Simulation summary

Formula & Symmetry & Case & Method & Result \\
\hline
Hg4S2SeTe & Cm & (010) surface, 8.6 Å film & MACE-MPA-0 (machine-learned potential) & surface energy 0.08 J/m2 \\
tungsten (W) & - & - & GGA-PBE & density of states within about 0.2 eV of the Fermi level 0.447 states/eV per atom; mean Fermi velocity 7.882 10⁵ m/s \\
PbFCl-type zirconium oxysulfide & - & (100)-oriented surface, 5.4 Å film & r²SCAN & mean distance to the nearest neighbour 2.279 Å; distance between the film's outermost nuclei 4.976 Å; shortest distance between two atoms 2.017 Å \\
ordered Al0.25Ga0.75As & Cm & - & PBEsol+D3 & volume 22.8 Å³/atom \\